Calculated properties

When C₅H₆N₂ in P2₁2₁2₁ is calculated with r2SCAN+rVV10, the n-type DOS effective mass is 6.9 m0, the effective DOS Nc (T = 300 K) is 4.6e+20 per cm³, the ΔE to next CB is 0.00 eV, the hole effective mass is 7.7 m0, the mh* (DOS) is 13 m0 and the effective density of states at the valence band edge at room temperature is 1.1e+21 per cm³. When C₁₂H₁₃N₃S in P1̄ is calculated with r2SCAN+rVV10, the rate of change of the band gap with pressure is -79.6 meV/GPa, the theoretical bandgap volume deformation potential αV is 0.93 eV, the theoretical change in the smallest direct energy gap per unit volumetric strain is 0.71 eV and the inverse volume compressibility is 11.7 GPa. When the Sc-Al compound Sc₃Al in P6₃/mmc is calculated with r2SCAN, the number of electrons in occupied 3d states per Sc atom is 1.9, the Sc 3d-band center vs. EF (occupied states) is -1.13 eV, the number of electrons in occupied 3p states per Al atom is 2.8 and the Al 3p-band center vs. EF (occupied states) is -1.86 eV. We ran r2SCAN+rVV10 on Ca6PtTe2 in P-62m and found that its Ca 3d PDOS at EF (states/eV/Ca atom) is 0.41, its Pt 5d PDOS at EF (states/eV/Pt atom) is 0.094, its Te 5s PDOS at EF (states/eV/Te atom) is 0.009 and its Te 5p PDOS at EF (states/eV/Te atom) is 0.059. When Zr3Rh4Sn in Pm is calculated with r2SCAN, the DOS at EF with SOC is 0.52 per eV per atom. We ran r2SCAN+rVV10 on LaEuBr4 in C2/c and found that its Eu quadrupolar coupling constant CQ (absolute value) is 89.4 MHz and its highest nuclear quadrupole resonance frequency of europium is 24.2 MHz. When Ti2O3F in Pnnm is calculated with r2SCAN+U, the principal component of the electric field gradient at the titanium site is 1.42 ×10²¹ V/m², the EFG asymmetry parameter η at the Ti site is 0.54, the Ti quadrupolar coupling constant CQ (absolute value) is 8.48 MHz, the highest nuclear quadrupole resonance frequency of titanium is 1.76 MHz, the principal component of the electric field gradient at the fluorine site is 9.03 ×10²¹ V/m² and the EFG asymmetry parameter η at the F site is 0.04. We ran r2SCAN on the Ti-Nb-Al compound Ti₆Nb₂Al in C2/m and found that its width of the energy range where the principal components of Re ε differ in sign is 0.00 eV and its average imaginary part of the interband relative permittivity (800–2500 nm) is 55. We ran r2SCAN on Zr2MnFe3 in R-3m and found that its number of electrons in occupied 4d states per Zr atom is 3.2, its Zr 4d-band center vs. EF (occupied states) is -2.16 eV, its number of electrons in occupied 3d states per Mn atom is 5.8, its Mn 3d-band center vs. EF (occupied states) is -2.09 eV, its number of electrons in occupied 3d states per Fe atom is 6.8 and its Fe 3d-band center vs. EF (occupied states) is -2.33 eV. We ran r2SCAN+rVV10 on Cs3NbCl8 in P63mc and found that its E_f is -2.0 eV per atom. When SrHgRuO₅ (strontium mercury ruthenium oxide) in P6₃/m is calculated with HSE06, the max abs(m) in Ru atomic spheres is 0.89 Bohr magnetons and the max abs(m) in O atomic spheres is 0.15 Bohr magnetons. When BaCu2F8 in C2 is calculated with r2SCAN, the n-type DOS effective mass is 13 m0, the effective DOS Nc (T = 300 K) is 1.1e+21 per cm³, the ΔE to next CB is 0.02 eV, the hole effective mass is 8.4 m0, the mh* (DOS) is 12 m0 and the effective density of states at the valence band edge at room temperature is 9.8e+20 per cm³. We ran r2SCAN on the Mn-Fe-Ir compound Mn₃FeIr₁₂ in P4/mmm and found that its number of electrons in occupied 3d states per Mn atom is 5.6, its Mn 3d-band center vs. EF (occupied states) is -2.87 eV, its number of electrons in occupied 3d states per Fe atom is 6.5, its Fe 3d-band center vs. EF (occupied states) is -3.53 eV, its number of electrons in occupied 5d states per Ir atom is 7.9 and its Ir 5d-band center vs. EF (occupied states) is -3.51 eV. We ran r2SCAN+rVV10 on Tl₃La₂NpTe₆ (thallium lanthanum neptunium telluride) in C2/m and found that its DOS-weighted average of E − E_VBM over occupied Te 5p states is -2.13 eV. We ran r2SCAN on CsRhNp₂S₄ (cesium rhodium neptunium sulfide) in Cmcm and found that its magnetization is 0.41 T and its electron spin polarisation at εF is 34 %. When (NH4)2MoS4 in Pnma is calculated with HSE06, the theoretical band gap is 2.3 eV.